When AlTaSe2S2 in P-1 is calculated with DFT-LDA (remark: doubtful: it includes the strain energy of another functional's geometry), the enthalpy of mixing ΔH_mix from the P2/m end members AlTaS₄ and AlTaSe₄ is 4.018 meV per atom.
When a PdAg₅Sn₂(112̄0) slab in P3m1 (6.1 Å thick layer) is calculated with r2SCAN meta-GGA, the surface energy σ is 0.60 J/m^2.
We ran DFT (PBEsol) on the Hf_Mo defect (site 2 of 2) in β′-molybdic oxide (1/8 substitution) (remark: doubtful) and found that its substitution energy E_sub is -0.20 eV.
When a neutral Ru vacancy in RuCo4Ni2 in I4mm (35-atom cell, from the pure elements) is calculated with r2SCAN meta-GGA, the energy of formation is 0.31 eV.
We ran HSE06 hybrid DFT on a neutral Mo vacancy (next to 4 Se and 2 Te) in TaMoSe3Te in Pmm2 (24-atom cell, from the pure elements) (remark: doubtful: it includes the strain energy of another functional's geometry) and found that its energy of formation is 2.77 eV.
When Co₆PdNi in P3m1 is calculated with r2SCAN+rVV10, the net spin moment is 1.50 μB per atom.
When the (110) surface of Fe2GeSi in P4/mmm (7.9 Å film) is calculated with DFT-LDA, the WF is 4.88 eV.
We ran r2SCAN meta-GGA on Pb₂GeO₄ (lead orthogermanate) in Fddd and found that its heat of formation is -1.51 eV/atom.
When NbCoNi₃Ag in R3m is calculated with DFT-LDA, the V/N is 11.9 Å³/atom.
When the Co_Pt defect in BaSrPt in F4̄3m (1/8 substitution) is calculated with MACE-MPA-0 (machine-learned potential), the substitution energy E_sub is 3.15 eV.
We ran r2SCAN meta-GGA on a Na₂ZrSe₃(010) slab in C2/m (12.0 Å thick layer) and found that its electron affinity is 4.62 eV.
When the Ta_Al defect (site 5 of 5) in TiAl₃ (titanium trialuminide) in I4/mmm (8.33% Ta-doped) is calculated with DFT-LDA, the D(E) averaged from about 0.4 eV below to about 0.4 eV above EF is 0.474 states/eV per atom.
When Zr2TiN in P63/mmc is calculated with r2SCAN meta-GGA, the D(E) averaged from about 0.2 eV below to about 0.2 eV above EF is 0.788 states/eV per atom.
When a nanosheet of TiSn₃S₈ in P2/m (2-layer-thick film) is calculated with r2SCAN meta-GGA, the ionization energy is 6.75 eV.
When a BaMg₂Au(001) slab in Cmcm (12.6 Å thick layer) is calculated with PBEsol+D3, the D(E) averaged from about 0.2 eV below to about 0.2 eV above EF is 0.618 states/eV per atom.
We ran HSE06 hybrid DFT on ScAl₃C₃ in P6₃/mmc and found that its theoretical widest band gap in the vicinity of the Fermi level is 0.750 eV and its theoretical HOMO-LUMO energy gap ΔEHL is 0.750 eV.
When the neutral V_Ge defect in YMnGe in Pnma (24-atom supercell, referenced to the pure elements) is calculated with PET-OMat-S (machine-learned potential), the energy of formation is 3.14 eV.
When a film, in (112̄0) orientation, of MgZnIn (ca. 9 Å thick, outermost indium exchanged for tin) is calculated with DFT (PBEsol), the mean nearest-neighbor separation is 2.824 Å, the distance between the outermost atomic planes is 7.775 Å and the nearest-neighbor distance between a substituted site and the rest of the film is 2.778 Å.
When V substituting for Sn in Cu2ZnSnS4 in Pmn21 (1 in 4) is calculated with r2SCAN+D3(BJ)-ATM (remark: doubtful), the theoretical widest band gap in the vicinity of the Fermi level is 0.394 eV.
We ran r2SCAN meta-GGA on a CaCuSb(112̄0) slab in P6₃/mmc (8.8 Å thick layer) and found that its electron affinity is 3.03 eV.
When Rh substituting for Ag in Ag in Fm-3m (1 in 27) is calculated with r2SCAN meta-GGA (remark: doubtful), the D(E) averaged from about 0.4 eV below to about 0.4 eV above EF is 0.252 states/eV per atom.
When CsCaBr₃ (caesium calcium bromide) in Cmcm is calculated with DFT (PBEsol), the V/N is 34.7 Å³/atom.
We ran r2SCAN+rVV10 on the In_W defect in D019 WIr₃ (1/6 substitution) and found that its substitution energy E_sub is 0.86 eV.
We ran r2SCAN meta-GGA on the Pd_Sc defect (site 3 of 3) in B-type scandium(III) oxide (1/12 substitution) and found that its net spin magnetic moment per cell is 1 μ_B and its max. atomic spin moment ms is 0.573 μ_B.